* MnLaH9 in P-6m2: GGA-PBEsol heat of formation -0.3 eV/atom
* HfCsIO6 in P4122: r²SCAN+rVV10 heat of formation -1.9 eV/atom
* RhF3 in R-3c, temperature: 300: Boltzmann equation in PET-OMAD (on a structure that the potential relaxed and DFT didn't) MFP below which phonons contribute 50% of κ_lat at room temperature (ML potential, BTE) 58.0 nm
* Ge3Si2O(PO4)6 in P-31c: HSE calculated minimum direct band gap 6.61 eV